Q: What does r2SCAN give for FeBiO4 [I41/a] (at 3 GPa)?
A: The computed bandgap energy is 0.00 eV.

Q: What does QSGW give for GeSiO4 [I41md] (-1.5% biaxial strain in the (001) plane)?
A: The computed direct band gap is 7.447 eV.

Q: What does rMS-RPBEl give for tetragonal YFeB [P4/nmm] (at 4 GPa)?
A: The magnetic moment per atom is 0.51 μ_B/atom.

Q: What does HSE06 give for tetragonal TiNb2WCo2 [I4mm] (biaxially strained by -1.5% in the (001) plane)?
A: The electronic density of states near the Fermi level (within about 0.4 eV) is 0.701 states/eV per atom, the strain energy is 9.769 meV/atom and the average in-plane stress (tensile positive) is -7.167 GPa.

Q: What does PET-OMat-S (machine-learned potential) give for Zr2CoGe [P21/m] (+0.5% biaxial strain in the (010) plane)?
A: The strain energy is 0.414 meV/atom and the average in-plane stress (tensile positive) is 0.702 GPa.

Experiment gives CsPbCl3 (Pm-3m) a longitudinal speed of sound of 2.594 km/s (cubic perovskite, 323 K, isotropic Hill average from single-crystal constants, pulse ultrasonic elastic constants), a transverse speed of sound of 1.166 km/s (cubic perovskite, 323 K, isotropic Hill average from single-crystal constants, pulse ultrasonic elastic constants) and a Debye temperature of 119 K (cubic perovskite, 323 K, from elastic constants, from Hill average velocities, pulse ultrasonic elastic constants).
Q: What does LDA give for cubic cesium lead trichloride [Pm-3m]?
A: The isotropic aggregate VP is 3.252 km/s, the transverse acoustic velocity vT in polycrystalline form is 1.615 km/s and the θD^el is 166.3 K.

Q: What does mBJ give for monoclinic AgAuGeO2 [C2/c] (remark: doubtful)?
A: The hole effective mass mh* harmonically averaged over directions is 0.552 mₑ.

Task: estimate the PBEsol result for rhombohedral Y2SeH4 [R-3m].
Answer: computed direct band gap 1.132 eV

Q: What does AM05 give for orthorhombic La2Mn4RhB4 [Fmmm] (remark: doubtful: it includes the strain energy of another functional's geometry)?
A: The formation energy is -0.35 eV atom⁻¹.

Task: estimate the GLLB-SC result for rhombohedral CsKIn2F6 [R3] (biaxially strained by +2.4% in the (10-10) plane).
Answer: computed direct band gap 5.260 eV

Task: estimate the LDA result for tetragonal RbAgF3 [I4/mcm] (remark: doubtful: it includes the strain energy of another functional's geometry).
Answer: formation energy -2.06 eV atom⁻¹

Task: estimate the PET-MAD-S 1.6 (machine-learned potential) result for Y2Au2ZnHg2 [P1].
Answer: V/N 21.7 A^3/atom

Task: estimate the r2SCAN+SOC result for hexagonal Hf2AlC [P63/mmc] (fixed Ta2AlC cell).
Answer: electronic density of states near the Fermi level (within about 0.2 eV) 0.345 states/eV per atom

Experimentally, Au3Cu (phase not stated) has a formation enthalpy of -16.1 kJ/mol (298 K).
Task: estimate the LDA result for orthorhombic Au3Cu [Pmmn] (remark: doubtful: it includes the strain energy of another functional's geometry).
Answer: formation energy 0.01 eV atom⁻¹

Task: estimate the rVV10 result for C2H6N10O2 [P-1] (remark: doubtful).
Answer: me* 4.29 mₑ

Task: estimate the AM05 result for Pt2RhAl3 [P4/mmm].
Answer: electronic density of states near the Fermi level (within about 0.2 eV) 0.378 states/eV per atom